Computed values

With r2SCAN-D4//ωB97X-D3(BJ), we obtain for the gas-phase ion-pair formation e⁻ + HfCpH2 → HfCpH⁺ + H⁻ + e⁻ (remark: not checked against measurements) a thermochemical threshold at 0 K of 8.60 eV. With CCSD(T)//ωB97X-D3(BJ), we obtain for the gas-phase dissociative ionization e⁻ + SiHBr2I → SiHBr2⁺ + I + 2 e⁻ (remark: not checked against measurements) a thermochemical threshold at 0 K of 10.64 eV. With r2SCAN-D4//ωB97X-D3(BJ), we obtain for the gas-phase ion-pair formation e⁻ + AlCl2(OPh) → AlCl(OPh)⁺ + Cl⁻ + e⁻ (remark: not checked against measurements) a thermochemical threshold at 0 K of 8.91 eV. With B2GP-PLYP-D3(BJ)//ωB97X-D3(BJ), we obtain for the gas-phase dissociative ionization e⁻ + c-C4H7F → C4H6F⁺ (SMILES F[C]1CCC1) + H + 2 e⁻ (parent molecule: fluorocyclobutane) (remark: this method's mean absolute error is over its lab check's limit) a thermochemical threshold at 0 K of 11.19 eV.